Computed values

NbPtGa in F-43m
functional: HSE06
calculated Eg (direct): 1.092 eV

Mg5SSe4 in I4/mmm, +0.75% biaxial strain in the (001) plane
functional: CAM-B3LYP
remark: doubtful: the k-mesh, or the interpolation on it, may be too coarse
calculated Eg (direct): 6.273 eV

SrCaNBr in R-3m
functional: LDA
volume per atom: 21 Å^3/atom

Zr4Sn2CN in P-3m1
functional: GGA-PBEsol
density of states within about 0.2 eV of the Fermi energy: 0.385 states/eV per atom
G_VRH: 83.47 GPa
Hill-averaged Young's modulus: 210.3 GPa
C11: 238.7 GPa
C12: 88.41 GPa
C13: 101.6 GPa

Sn2Mo2CGe3 in Pmm2
functional: r²SCAN
remark: doubtful: it relaxed to a cell whose proportions differ from the given one's by over 8%
density of states within about 0.2 eV of the Fermi energy: 0.569 states/eV per atom

SnGeS4 in I-4, +4.5% biaxial strain in the (100) plane, other dimensions held
functional: HSE06
calculated Eg: 3.2 eV

Al3ZnIn2 in P4/mmm
functional: r2SCAN+SOC
remark: doubtful
density of states within about 0.2 eV of the Fermi energy: 0.365 states/eV per atom

Ti3RuCu4 in P4/mmm
functional: MACE-MPA-0 (machine-learned potential)
volume per atom: 14 Å^3/atom

Hf2NbIrO8 in Cmm2
functional: r²SCAN
direction-averaged hole mass mh (harmonic mean): 1.678 m₀

Y6N3S2O in C2/m, same cell size and shape as Sc6N3S2O
functional: SevenNet-l3i5 (machine-learned potential)
remark: without LO-TO splitting
highest-frequency Γ mode without LO–TO splitting: 600 1/cm

Y3Ni2Au in P4/mmm
functional: BEEF-vdW
calculated Eg: 0.0 eV

RbKZnO2 in I4mm
functional: GGA-PBEsol
static εr: 7